First-principles data

ZrSnSe3Te in P3m1
functional: r2SCAN+rVV10
lowest optical phonon frequency at Γ (imaginary shown as negative): 20.30 1/cm

Zr2AgAuZn2 in P-6m2, No. 187
functional: PET-MAD-S 1.6 (machine-learned potential)
lowest optical phonon frequency at Γ (imaginary shown as negative): 67.86 1/cm

CdO in Fm-3m, No. 225, +1.6% biaxial strain parallel to (001)
functional: r²SCAN
lowest optical phonon frequency at Γ (imaginary shown as negative): 220.2 1/cm

MgHgZn2Te4 in P3m1, No. 156, -3% biaxial strain parallel to (0001)
functional: PBE0
lowest optical phonon frequency at Γ (imaginary shown as negative): 25.24 1/cm

In2Al3As5 in I-4m2, No. 119, pressurized to 1 GPa
functional: r²SCAN
lowest optical phonon frequency at Γ (imaginary shown as negative): 50.19 1/cm

CaCdHf2O6 in Imm2
functional: PBEsol
lowest optical phonon frequency at Γ (imaginary shown as negative): 66.14 1/cm
average high-frequency dielectric constant: 4.848
static refractive index n(0) averaged over directions: 2.202

CdSn4S5 in R-3m, No. 166
functional: r²SCAN
remark: doubtful: differences from other cells or methods may come from unequal k-meshes, smearings or other settings
lowest optical phonon frequency at Γ (imaginary shown as negative): -36.91 1/cm

ZrTiPt2Si2 in P-4m2, No. 115, -4.5% biaxial (001) strain at constant perpendicular cell length
functional: PET-OMAD-S (machine-learned potential)
lowest optical phonon frequency at Γ (imaginary shown as negative): 107.9 1/cm

Zr2PtNiGe2 in P-4m2, No. 115
functional: PET-OMat-S (machine-learned potential)
lowest optical phonon frequency at Γ (imaginary shown as negative): 122.2 1/cm
κl,avg (300 K): 8.562 W/m-K
phonon thermal conductivity perpendicular to the c-axis at 300 K: 8.933 W/m-K
lattice thermal conductivity parallel to c (300 K): 7.819 W/m-K
average lattice thermal conductivity of the isotopically pure crystal at 300 K: 9.031 W/m-K

YAgSSe in Cmm2, No. 35
functional: HSE06
lowest optical phonon frequency at Γ (imaginary shown as negative): 36.06 1/cm

Bi2STeCl2 in P3m1, +2% uniaxial strain along [0001]
functional: LDA
lowest optical phonon frequency at Γ (imaginary shown as negative): 22.53 1/cm

Hf3Nb5Ru4 in I4/mmm, +2% uniaxial strain along [001], other dimensions held
functional: PBEsol
lowest optical phonon frequency at Γ (imaginary shown as negative): 76.51 1/cm

LaIBr2 in Cmc2_1, No. 36
functional: rVV10
lowest optical phonon frequency at Γ (imaginary shown as negative): 47.16 1/cm

Ba2TaSnO6 in P4/mmm, No. 123
functional: PBEsol
lowest optical phonon frequency at Γ (imaginary shown as negative): -36.31 1/cm

WPtS3Se in Cm
functional: rVV10
lowest optical phonon frequency at Γ (imaginary shown as negative): 47.70 1/cm

WMoSn in I4/mmm, No. 139, pressurized to 3 GPa
functional: r²SCAN
lowest optical phonon frequency at Γ (imaginary shown as negative): 66.63 1/cm